Computed values

optB86b-vdW predicts that TmHCl2 (space group P63/mmc) (remark: 4f moments left out) has a net moment of a free layer of 0 μB per nm².